{"formula": "LuGaO3", "sg": "Cm, monoclinic", "xc": "SCAN", "mean electron effective mass [electron masses]": 0.41}